Computed values

Within HSE06-D3//r2SCAN+rVV10, GaMe3 adsorbed on α-quartz SiO2(0001) with 9.7 geminal silanols per nm² (undissociated, 0.70 molecules/nm²) (remark: the same calculation in r2SCAN+rVV10 missed its lab check) is found to have an adsorption energy (negative if bound) of -0.67 eV.